LaRhSi in P2_13 | r2SCAN | r2SCAN electron-phonon resistivity at 300 K in the lowest-resistivity direction, including any SOC correction 73.33 micro-ohm cm
YMg2In3 in Cmmm | r2SCAN | r2SCAN electron-phonon resistivity at 300 K in the lowest-resistivity direction, including any SOC correction 11.48 micro-ohm cm
CaZnSi in P6_3/mmc | r2SCAN | r2SCAN electron-phonon resistivity at 300 K in the lowest-resistivity direction, including any SOC correction 68.09 micro-ohm cm
ScTi4N4 in I4/m | r2SCAN | r2SCAN electron-phonon resistivity at 300 K in the lowest-resistivity direction, including any SOC correction 16.48 micro-ohm cm
Ni7Zn2Ga3 in Fmmm | r2SCAN | r2SCAN electron-phonon resistivity at 300 K in the lowest-resistivity direction, including any SOC correction 5.67 micro-ohm cm
Ti8CN2 in C2/m | r2SCAN | r2SCAN electron-phonon resistivity at 300 K in the lowest-resistivity direction, including any SOC correction 72.78 micro-ohm cm
Nb13In3 in Amm2 | r2SCAN | r2SCAN electron-phonon resistivity at 300 K in the lowest-resistivity direction, including any SOC correction 68.20 micro-ohm cm
BaCd in Pm-3m | r2SCAN | r2SCAN electron-phonon resistivity at 300 K in the lowest-resistivity direction, including any SOC correction 26.56 micro-ohm cm
Mo2C in P-31m | r2SCAN | r2SCAN electron-phonon resistivity at 300 K in the lowest-resistivity direction, including any SOC correction 48.25 micro-ohm cm
Sr2Ni5Zn5 in Pmmm | r2SCAN | r2SCAN electron-phonon resistivity at 300 K in the lowest-resistivity direction, including any SOC correction 8.20 micro-ohm cm
Tc4Al3 in I4/mmm | r2SCAN | r2SCAN electron-phonon resistivity at 300 K in the lowest-resistivity direction, including any SOC correction 16.79 micro-ohm cm
Ba4AsSBr2 in P2/m | r2SCAN | r2SCAN electron-phonon resistivity at 300 K in the lowest-resistivity direction, including any SOC correction 37.06 micro-ohm cm
CsCl-type RuGa | r2SCAN | r2SCAN electron-phonon resistivity at 300 K in the lowest-resistivity direction, including any SOC correction 10.50 micro-ohm cm
KNb7O9 in P4/mmm | r2SCAN | r2SCAN electron-phonon resistivity at 300 K in the lowest-resistivity direction, including any SOC correction 36.98 micro-ohm cm
Ti4NbC3N2 in R-3m | r2SCAN | r2SCAN electron-phonon resistivity at 300 K in the lowest-resistivity direction, including any SOC correction 15.94 micro-ohm cm
antiperovskite Ti3InC in Pm-3m | r2SCAN | r2SCAN electron-phonon resistivity at 300 K in the lowest-resistivity direction, including any SOC correction 43.12 micro-ohm cm